At the HSE06+D3 level, wurtsalt ZnZrN₂ in P3m1, #156 shows a calculated VBM–CBM gap of 3.28 eV. According to r²SCAN+rVV10, Sc4TeS2 in Cmcm has a mass per unit volume of 4.37 g/cc, a formation energy ΔE_cp relative to the most competing phases of 26 meV atom⁻¹, a cohesive energy per atom of 5.26 eV per atom and a N(E_F) of 0.58 per eV per atom. According to r2SCAN, the (130) surface of LaVO₄ (lanthanum vanadium oxide) in P2₁/c, #14 has a surface energy σ of 0.65 J/m^2. At the r²SCAN+rVV10 level, CeAgZnAs₂ (cerium silver zinc arsenide) in P3m1, #156 shows a magnetic moment per atom of 0.00 μB per atom. According to r²SCAN+U, the (111) surface of CoTcSb₂O₆ in C2/c, #15 has a H₂O adsorption energy (ΔE_ads) at a cationic metal or metalloid center of -1.05 eV, a CO adsorption energy (ΔE_ads) at a cationic metal or metalloid center of -0.99 eV and a cation-site adsorption energy of CO relative to that of H₂O of 0.06 eV. At the r2SCAN level, FeCo6Al5 in Cmmm shows a bulk elastic modulus of 181 GPa. According to r2SCAN, Rb₃Sn₄ intermetallic in Immm, #71 has a formation energy per atom of -0.28 eV per atom. At the r2SCAN level, the (41-50) surface of Zr₄Ti₃ intermetallic in P6₃/m, #176 shows a surface energy σ of 1.87 J/m^2.